Relaxed structures from a DFT study of Si2H6 adsorbed on Si-terminated PtSi(011) (axes b < a < c) precovered with 5.1 F per nm²

They can include metastable forms and reference structures, such as a clean host or a free molecule. Learned potentials proposed many of the starting structures, and made any amorphous part.

A slab (F8H6Pt48Si50), relaxed in rev-vdW-DF2 with the first 48 atoms held:
112
Lattice="13.2958 0 0 -5.9615 11.8844 0 0 0 27.5" pbc="T T F"
Si 6.135 1.099 6
Si 12.101 1.52 6
Si 1.321 4.07 6
Si 7.286 4.491 6
Si -3.494 7.041 6
Si 2.472 7.462 6
Si 4.988 10.012 6
Si -2.342 10.433 6
Pt 3.877 0.831 6.859
Pt 8.06 2.352 6.859
Pt -0.938 3.802 6.859
Pt 3.245 5.323 6.859
Pt 7.544 6.773 6.859
Pt -1.569 8.294 6.859
Pt 2.729 9.744 6.859
Pt 6.912 11.265 6.859
Pt 10.164 0.376 7.21
Pt 1.167 1.826 7.21
Pt 5.35 3.347 7.21
Pt 9.648 4.797 7.21
Pt 0.535 6.318 7.21
Pt 4.834 7.768 7.21
Pt -4.279 9.289 7.21
Pt 0.019 10.739 7.21
Si 7.906 0.108 8.069
Si 10.422 2.658 8.069
Si 3.091 3.079 8.069
Si 5.607 5.629 8.069
Si -1.723 6.051 8.069
Si 0.793 8.601 8.069
Si 6.758 9.022 8.069
Si -4.021 11.572 8.069
Si 4.608 0.151 9.099
Si 7.124 2.701 9.099
Si -0.206 3.122 9.099
Si 2.31 5.672 9.099
Si 8.275 6.093 9.099
Si -2.505 8.643 9.099
Si 3.461 9.065 9.099
Si 5.977 11.615 9.099
Pt 0.567 0.984 9.958
Pt 4.866 2.433 9.958
Pt 9.049 3.955 9.958
Pt 0.051 5.405 9.958
Pt 4.234 6.926 9.958
Pt 8.533 8.376 9.958
Pt -0.58 9.897 9.958
Pt 3.719 11.347 9.958
Pt 6.936 0.473 10.26
Pt 11.173 1.959 10.275
Pt 2.134 3.424 10.281
Pt 6.364 4.929 10.268
Pt -2.693 6.411 10.271
Pt 1.542 7.897 10.267
Pt 5.789 9.381 10.263
Pt -3.266 10.865 10.258
Si 2.872 1.275 11.136
Si 8.93 1.648 11.077
Si -1.965 4.271 11.082
Si 4.119 4.618 11.07
Si 6.52 7.239 11.073
Si -0.704 7.591 11.084
Si 1.704 10.212 11.065
Si 7.78 10.566 11.06
Si -0.473 1.231 12.273
Si 5.523 1.643 12.304
Si 8.03 4.19 12.29
Si 0.694 4.598 12.281
Si 3.21 7.16 12.276
Si 9.189 7.568 12.289
Si -1.622 10.144 12.291
Si 4.36 10.551 12.283
Pt -3.967 9.894 13.029
Pt 0.391 11.312 13.031
Pt 10.489 0.969 13.082
Pt 1.525 2.396 13.084
Pt 5.68 3.959 13.059
Pt 10.016 5.37 13.079
Pt 0.865 6.908 13.064
Pt 5.196 8.34 13.061
Pt 6.655 10.819 13.149
Pt 7.825 1.904 13.17
Pt -1.254 3.403 13.181
Pt 2.994 4.886 13.152
Pt 7.233 6.374 13.169
Pt -1.808 7.852 13.181
Pt 2.424 9.336 13.157
Pt 3.572 0.459 13.307
Si 1.232 0.164 14.072
Si 3.782 2.794 14.117
Si 9.776 3.129 14.114
Si -1.03 5.702 14.111
Si 4.959 6.109 14.097
Si 7.438 8.673 14.083
Si 0.164 9.069 14.068
Si 2.628 11.638 14.101
H -2.059 11.811 15.254
F 1.023 0.234 15.668
F 4.039 2.729 15.702
F 9.514 3.266 15.691
F -0.796 5.549 15.692
F 4.701 6.235 15.675
F 7.664 8.531 15.667
F -0.028 9.221 15.662
F 2.838 11.462 15.683
H -2.751 8.612 16.064
Si -1.846 11.587 16.785
H -0.38 11.779 16.977
Si -2.655 9.439 17.306
H 3.352 0.785 17.463
H -4.005 9.565 17.924
H -1.711 8.79 18.263

A slab (F8H6Pt48Si50), relaxed in rev-vdW-DF2 with the first 48 atoms held:
112
Lattice="13.2958 0 0 -5.9615 11.8844 0 0 0 27.5" pbc="T T F"
Si 6.135 1.099 6
Si 12.101 1.52 6
Si 1.321 4.07 6
Si 7.286 4.491 6
Si -3.494 7.041 6
Si 2.472 7.462 6
Si 4.988 10.012 6
Si -2.342 10.433 6
Pt 3.877 0.831 6.859
Pt 8.06 2.352 6.859
Pt -0.938 3.802 6.859
Pt 3.245 5.323 6.859
Pt 7.544 6.773 6.859
Pt -1.569 8.294 6.859
Pt 2.729 9.744 6.859
Pt 6.912 11.265 6.859
Pt 10.164 0.376 7.21
Pt 1.167 1.826 7.21
Pt 5.35 3.347 7.21
Pt 9.648 4.797 7.21
Pt 0.535 6.318 7.21
Pt 4.834 7.768 7.21
Pt -4.279 9.289 7.21
Pt 0.019 10.739 7.21
Si 7.906 0.108 8.069
Si 10.422 2.658 8.069
Si 3.091 3.079 8.069
Si 5.607 5.629 8.069
Si -1.723 6.051 8.069
Si 0.793 8.601 8.069
Si 6.758 9.022 8.069
Si -4.021 11.572 8.069
Si 4.608 0.151 9.099
Si 7.124 2.701 9.099
Si -0.206 3.122 9.099
Si 2.31 5.672 9.099
Si 8.275 6.093 9.099
Si -2.505 8.643 9.099
Si 3.461 9.065 9.099
Si 5.977 11.615 9.099
Pt 0.567 0.984 9.958
Pt 4.866 2.433 9.958
Pt 9.049 3.955 9.958
Pt 0.051 5.405 9.958
Pt 4.234 6.926 9.958
Pt 8.533 8.376 9.958
Pt -0.58 9.897 9.958
Pt 3.719 11.347 9.958
Pt 6.936 0.467 10.264
Pt 11.179 1.952 10.261
Pt 2.121 3.444 10.259
Pt 6.358 4.931 10.273
Pt -2.679 6.395 10.278
Pt 1.55 7.9 10.269
Pt 5.789 9.383 10.272
Pt -3.272 10.869 10.267
Si 2.85 1.298 11.065
Si 8.929 1.651 11.058
Si -1.941 4.245 11.14
Si 4.114 4.62 11.077
Si 6.516 7.243 11.08
Si -0.696 7.589 11.069
Si 1.705 10.211 11.076
Si 7.78 10.562 11.083
Si -0.477 1.234 12.293
Si 5.506 1.632 12.279
Si 8.009 4.201 12.268
Si 0.707 4.614 12.307
Si 3.214 7.161 12.291
Si 9.173 7.575 12.281
Si -1.605 10.134 12.277
Si 4.373 10.543 12.29
Pt 10.479 0.985 13.038
Pt 1.536 2.4 13.031
Pt 7.801 1.899 13.139
Pt 5.676 3.942 13.07
Pt 10.005 5.372 13.077
Pt 0.864 6.931 13.062
Pt -1.823 7.861 13.149
Pt 5.199 8.34 13.082
Pt -3.953 9.883 13.069
Pt 0.383 11.309 13.065
Pt 3.564 0.421 13.156
Pt 3.012 4.874 13.174
Pt 7.226 6.376 13.178
Pt 2.421 9.347 13.173
Pt 6.669 10.823 13.174
Pt -1.244 3.438 13.321
Si 1.296 0.162 14.076
Si 3.788 2.717 14.086
Si 9.703 3.14 14.065
Si -1.039 5.775 14.117
Si 4.963 6.099 14.113
Si 7.448 8.676 14.11
Si 0.144 9.08 14.098
Si 2.631 11.646 14.091
H -0.82 2.977 15.25
F 9.422 3.233 15.645
F 1.071 0.333 15.662
F 4.043 2.523 15.66
F -0.797 5.72 15.71
F 4.704 6.226 15.693
F 7.686 8.512 15.689
F -0.115 9.201 15.678
F 2.874 11.505 15.671
H 1.917 4.474 16.373
Si -0.764 2.851 16.809
H 12.257 1.409 17.066
H 11.411 3.684 17.319
Si 1.335 3.665 17.486
H 2.249 2.543 17.834
H 1.123 4.544 18.672

A slab (F8H6Pt48Si50), relaxed in rev-vdW-DF2 with the first 48 atoms held:
112
Lattice="13.2958 0 0 -5.9615 11.8844 0 0 0 27.5" pbc="T T F"
Si 6.135 1.099 6
Si 12.101 1.52 6
Si 1.321 4.07 6
Si 7.286 4.491 6
Si -3.494 7.041 6
Si 2.472 7.462 6
Si 4.988 10.012 6
Si -2.342 10.433 6
Pt 3.877 0.831 6.859
Pt 8.06 2.352 6.859
Pt -0.938 3.802 6.859
Pt 3.245 5.323 6.859
Pt 7.544 6.773 6.859
Pt -1.569 8.294 6.859
Pt 2.729 9.744 6.859
Pt 6.912 11.265 6.859
Pt 10.164 0.376 7.21
Pt 1.167 1.826 7.21
Pt 5.35 3.347 7.21
Pt 9.648 4.797 7.21
Pt 0.535 6.318 7.21
Pt 4.834 7.768 7.21
Pt -4.279 9.289 7.21
Pt 0.019 10.739 7.21
Si 7.906 0.108 8.069
Si 10.422 2.658 8.069
Si 3.091 3.079 8.069
Si 5.607 5.629 8.069
Si -1.723 6.051 8.069
Si 0.793 8.601 8.069
Si 6.758 9.022 8.069
Si -4.021 11.572 8.069
Si 4.608 0.151 9.099
Si 7.124 2.701 9.099
Si -0.206 3.122 9.099
Si 2.31 5.672 9.099
Si 8.275 6.093 9.099
Si -2.505 8.643 9.099
Si 3.461 9.065 9.099
Si 5.977 11.615 9.099
Pt 0.567 0.984 9.958
Pt 4.866 2.433 9.958
Pt 9.049 3.955 9.958
Pt 0.051 5.405 9.958
Pt 4.234 6.926 9.958
Pt 8.533 8.376 9.958
Pt -0.58 9.897 9.958
Pt 3.719 11.347 9.958
Pt 6.944 0.466 10.275
Pt 11.179 1.953 10.271
Pt 2.12 3.439 10.259
Pt 6.344 4.928 10.28
Pt -2.687 6.407 10.267
Pt 1.552 7.896 10.262
Pt 5.793 9.385 10.267
Pt -3.266 10.865 10.265
Si 2.861 1.293 11.06
Si 8.94 1.643 11.081
Si -1.955 4.262 11.077
Si 4.091 4.624 11.136
Si 6.523 7.237 11.067
Si -0.69 7.586 11.069
Si 1.709 10.206 11.078
Si 7.789 10.559 11.075
Si -0.446 1.206 12.289
Si 5.551 1.612 12.272
Si 8.04 4.164 12.279
Si 0.739 4.584 12.295
Si 3.232 7.16 12.304
Si 9.206 7.568 12.277
Si -1.581 10.109 12.285
Si 4.384 10.541 12.289
Pt 1.567 2.382 13.034
Pt 0.882 6.9 13.043
Pt 3.587 0.398 13.145
Pt 10.509 0.958 13.08
Pt 5.7 3.921 13.083
Pt 10.028 5.354 13.06
Pt 7.271 6.351 13.148
Pt 5.238 8.339 13.052
Pt -3.932 9.87 13.067
Pt 0.403 11.293 13.082
Pt 7.844 1.888 13.179
Pt -1.23 3.383 13.166
Pt -1.793 7.833 13.163
Pt 2.433 9.332 13.171
Pt 6.696 10.812 13.172
Pt 3.057 4.889 13.313
Si 1.321 0.146 14.091
Si 3.833 2.655 14.066
Si 9.8 3.12 14.108
Si -1.025 5.683 14.075
Si 5.053 6.123 14.106
Si 7.478 8.657 14.097
Si 0.169 9.051 14.105
Si 2.653 11.625 14.114
H 2.61 5.038 15.301
F 1.083 0.306 15.671
F 4.002 2.476 15.658
F 9.549 3.264 15.687
F -0.826 5.529 15.662
F 4.895 6.344 15.695
F 7.699 8.478 15.676
F -0.082 9.167 15.687
F 2.89 11.451 15.692
Si 2.161 5.011 16.795
H 1.213 3.86 16.852
H 1.436 6.303 16.976
H 5.114 4.035 17.61
Si 4.007 4.807 18.238
H 4.477 6.169 18.616
H 3.531 4.092 19.459

A slab (F8H6Pt48Si50), relaxed in rev-vdW-DF2 with the first 48 atoms held:
112
Lattice="13.2958 0 0 -5.9615 11.8844 0 0 0 27.5" pbc="T T F"
Si 6.135 1.099 6
Si 12.101 1.52 6
Si 1.321 4.07 6
Si 7.286 4.491 6
Si -3.494 7.041 6
Si 2.472 7.462 6
Si 4.988 10.012 6
Si -2.342 10.433 6
Pt 3.877 0.831 6.859
Pt 8.06 2.352 6.859
Pt -0.938 3.802 6.859
Pt 3.245 5.323 6.859
Pt 7.544 6.773 6.859
Pt -1.569 8.294 6.859
Pt 2.729 9.744 6.859
Pt 6.912 11.265 6.859
Pt 10.164 0.376 7.21
Pt 1.167 1.826 7.21
Pt 5.35 3.347 7.21
Pt 9.648 4.797 7.21
Pt 0.535 6.318 7.21
Pt 4.834 7.768 7.21
Pt -4.279 9.289 7.21
Pt 0.019 10.739 7.21
Si 7.906 0.108 8.069
Si 10.422 2.658 8.069
Si 3.091 3.079 8.069
Si 5.607 5.629 8.069
Si -1.723 6.051 8.069
Si 0.793 8.601 8.069
Si 6.758 9.022 8.069
Si -4.021 11.572 8.069
Si 4.608 0.151 9.099
Si 7.124 2.701 9.099
Si -0.206 3.122 9.099
Si 2.31 5.672 9.099
Si 8.275 6.093 9.099
Si -2.505 8.643 9.099
Si 3.461 9.065 9.099
Si 5.977 11.615 9.099
Pt 0.567 0.984 9.958
Pt 4.866 2.433 9.958
Pt 9.049 3.955 9.958
Pt 0.051 5.405 9.958
Pt 4.234 6.926 9.958
Pt 8.533 8.376 9.958
Pt -0.58 9.897 9.958
Pt 3.719 11.347 9.958
Pt 6.938 0.468 10.271
Pt 11.176 1.955 10.269
Pt 2.124 3.436 10.268
Pt 6.363 4.926 10.271
Pt -2.692 6.409 10.269
Pt 1.548 7.897 10.268
Pt 5.792 9.381 10.271
Pt -3.266 10.869 10.271
Si 2.854 1.293 11.084
Si 8.933 1.645 11.079
Si -1.964 4.266 11.078
Si 4.12 4.614 11.074
Si 6.519 7.237 11.079
Si -0.696 7.587 11.074
Si 1.704 10.209 11.078
Si 7.787 10.558 11.079
Si -0.456 1.204 12.289
Si 5.523 1.618 12.294
Si 8.024 4.175 12.291
Si 0.702 4.589 12.286
Si 3.214 7.151 12.287
Si 9.186 7.563 12.29
Si -1.605 10.12 12.291
Si 4.376 10.533 12.288
Pt 10.496 0.959 13.067
Pt 1.534 2.383 13.066
Pt 5.678 3.929 13.071
Pt 10.015 5.352 13.072
Pt 0.866 6.897 13.065
Pt 5.204 8.326 13.074
Pt -3.947 9.871 13.074
Pt 0.389 11.291 13.077
Pt 3.571 0.421 13.183
Pt 7.826 1.889 13.171
Pt -1.249 3.388 13.168
Pt 3.007 4.867 13.158
Pt 7.234 6.359 13.17
Pt -1.805 7.83 13.161
Pt 2.422 9.329 13.168
Pt 6.68 10.804 13.17
Si 1.3 0.144 14.109
Si 3.776 2.727 14.101
Si 9.782 3.114 14.108
Si -1.03 5.684 14.103
Si 4.965 6.086 14.104
Si 7.453 8.656 14.108
Si 0.152 9.046 14.096
Si 2.646 11.625 14.1
F 1.043 0.282 15.685
F 3.969 2.615 15.689
F 9.526 3.244 15.685
F -0.795 5.521 15.68
F 4.703 6.217 15.68
F 7.688 8.487 15.685
F -0.111 9.142 15.676
F 2.908 11.453 15.673
H -1.219 11.69 16.295
H 6.599 1.319 16.585
Si 5.635 0.438 17.32
H 1.744 9.899 17.758
H 4.797 1.291 18.213
Si 0.799 10.7 18.587
H -0.197 9.78 19.212
H 1.57 11.378 19.672
